Calculated properties

gaseous TiCp(NH2)3, name: triamido(cyclopentadienyl)titanium by ωB97M-V//ωB97X-D3(BJ) → change in the cation's energy on relaxing from the neutral's geometry (the cation is rearranged) -0.84 eV
gaseous GeI2, name: diiodogermylene by ωB97M-V//ωB97X-D3(BJ) → change in the cation's energy on relaxing from the neutral's geometry -0.22 eV, change in the anion's energy on relaxing from the neutral's geometry -0.27 eV
gaseous Rh(PF3)4, name: tetrakis(trifluorophosphine)rhodium by ωB97M-V//ωB97X-D3(BJ) → change in the cation's energy on relaxing from the neutral's geometry -1.38 eV, change in the anion's energy on relaxing from the neutral's geometry -1.05 eV
gaseous P(NH2)3, name: triaminophosphine by ωB97M-V//ωB97X-D3(BJ) → change in the cation's energy on relaxing from the neutral's geometry -0.90 eV
gaseous Si(OH)2, name: dihydroxosilicon by ωB97M-V//ωB97X-D3(BJ) → change in the cation's energy on relaxing from the neutral's geometry -0.60 eV
gaseous TaF(OH), name: fluoro(hydroxo)tantalum by ωB97M-V//ωB97X-D3(BJ) (remark: a ground state's spin is unsure) → change in the cation's energy on relaxing from the neutral's geometry -0.42 eV, change in the anion's energy on relaxing from the neutral's geometry 0.00 eV
gaseous Rh(Me-amd)(C2H4), name: (N,N'-dimethylacetamidinato)(ethylene)rhodium by ωB97M-V//ωB97X-D3(BJ) → change in the cation's energy on relaxing from the neutral's geometry -0.36 eV
gaseous TeCl4, name: tellurium tetrachloride by ωB97M-V//ωB97X-D3(BJ) → change in the cation's energy on relaxing from the neutral's geometry -0.40 eV, change in the anion's energy on relaxing from the neutral's geometry -1.61 eV
gaseous WCl4(NH2), name: amidotetrachlorotungsten by ωB97M-V//ωB97X-D3(BJ) → change in the cation's energy on relaxing from the neutral's geometry -0.22 eV, change in the anion's energy on relaxing from the neutral's geometry -0.26 eV
gaseous MoCl5(SMe2), name: pentachloro(dimethyl sulfide)molybdenum by ωB97M-V//ωB97X-D3(BJ) (remark: a ground state's spin is unsure) → change in the cation's energy on relaxing from the neutral's geometry -0.19 eV
gaseous PH2(OtBu), name: (tert-butoxy)phosphine by ωB97M-V//ωB97X-D3(BJ) → change in the cation's energy on relaxing from the neutral's geometry -1.06 eV
gaseous ClNO2, name: nitryl chloride by ωB97M-V//ωB97X-D3(BJ) → change in the cation's energy on relaxing from the neutral's geometry (the cation is in loosely held pieces) -1.43 eV, change in the anion's energy on relaxing from the neutral's geometry (the anion is much stretched) -1.95 eV
gaseous MoO2S, name: dioxosulfidomolybdenum by ωB97M-V//ωB97X-D3(BJ) → change in the cation's energy on relaxing from the neutral's geometry -0.30 eV, change in the anion's energy on relaxing from the neutral's geometry -0.28 eV
gaseous n-C3F7OCF=CF2, name: perfluoro(propyl vinyl ether) by ωB97M-V//ωB97X-D3(BJ) → change in the cation's energy on relaxing from the neutral's geometry -1.02 eV
gaseous Pt(CO)2(NH3), name: amminedicarbonylplatinum by ωB97M-V//ωB97X-D3(BJ) → change in the cation's energy on relaxing from the neutral's geometry -1.13 eV
gaseous TeEtCl, name: chloro(ethyl)tellurium by ωB97M-V//ωB97X-D3(BJ) → change in the cation's energy on relaxing from the neutral's geometry -0.06 eV, change in the anion's energy on relaxing from the neutral's geometry -1.11 eV
gaseous TaHF4, name: tetrafluorohydridotantalum by ωB97M-V//ωB97X-D3(BJ) → change in the cation's energy on relaxing from the neutral's geometry (the cation is rearranged) -2.85 eV, change in the anion's energy on relaxing from the neutral's geometry -0.76 eV
gaseous RhOBr, name: bromooxorhodium by ωB97M-V//ωB97X-D3(BJ) (remark: a ground state's spin is unsure; spin-contaminated) → change in the cation's energy on relaxing from the neutral's geometry -0.10 eV
gaseous CH2SH, name: sulfanylmethyl radical by ωB97M-V//ωB97X-D3(BJ) → change in the cation's energy on relaxing from the neutral's geometry -0.19 eV
gaseous AlF(OH), name: fluoro(hydroxo)aluminium by ωB97M-V//ωB97X-D3(BJ) → change in the cation's energy on relaxing from the neutral's geometry -0.90 eV, change in the anion's energy on relaxing from the neutral's geometry -0.25 eV
gaseous BMeF2, name: difluoro(methyl)borane by ωB97M-V//ωB97X-D3(BJ) (remark: a structure keeps a stray imaginary mode) → change in the cation's energy on relaxing from the neutral's geometry -1.23 eV
gaseous In(NMe2)3, name: tris(dimethylamido)indium by ωB97M-V//ωB97X-D3(BJ) → change in the cation's energy on relaxing from the neutral's geometry -0.50 eV
gaseous Rh(NH3), name: amminerhodium by ωB97M-V//ωB97X-D3(BJ) → change in the cation's energy on relaxing from the neutral's geometry -0.02 eV
gaseous GeCl3(NEtMe), name: trichloro(ethylmethylamino)germane by ωB97M-V//ωB97X-D3(BJ) (remark: the ion is at best metastable) → change in the cation's energy on relaxing from the neutral's geometry -0.60 eV
gaseous SiClBrI, name: bromochloroiodosilyl radical by ωB97M-V//ωB97X-D3(BJ) → change in the cation's energy on relaxing from the neutral's geometry -1.08 eV, change in the anion's energy on relaxing from the neutral's geometry -0.97 eV
gaseous FeCl2(CO), name: carbonyldichloroiron by ωB97M-V//ωB97X-D3(BJ) → change in the cation's energy on relaxing from the neutral's geometry -0.24 eV, change in the anion's energy on relaxing from the neutral's geometry -0.68 eV
gaseous ZrCl2(NMe2), name: dichloro(dimethylamido)zirconium by ωB97M-V//ωB97X-D3(BJ) → change in the cation's energy on relaxing from the neutral's geometry -0.14 eV, change in the anion's energy on relaxing from the neutral's geometry -0.08 eV
gaseous GeHBr2, name: dibromogermyl radical by ωB97M-V//ωB97X-D3(BJ) → change in the cation's energy on relaxing from the neutral's geometry -1.04 eV, change in the anion's energy on relaxing from the neutral's geometry -0.85 eV
gaseous B(CF3), name: (trifluoromethyl)boron by ωB97M-V//ωB97X-D3(BJ) → change in the cation's energy on relaxing from the neutral's geometry -0.24 eV, change in the anion's energy on relaxing from the neutral's geometry -0.20 eV
gaseous BaI, name: barium monoiodide by ωB97M-V//ωB97X-D3(BJ) (remark: the ion may have a lower form; the neutral has a lower form) → change in the cation's energy on relaxing from the neutral's geometry 0.08 eV
gaseous Zr(MeCp)(OMe), name: methoxo(methylcyclopentadienyl)zirconium by ωB97M-V//ωB97X-D3(BJ) → change in the cation's energy on relaxing from the neutral's geometry -0.06 eV
gaseous TaFCl2, name: dichlorofluorotantalum by ωB97M-V//ωB97X-D3(BJ) (remark: a ground state's spin is unsure; spin-contaminated) → change in the cation's energy on relaxing from the neutral's geometry -0.12 eV, change in the anion's energy on relaxing from the neutral's geometry -0.14 eV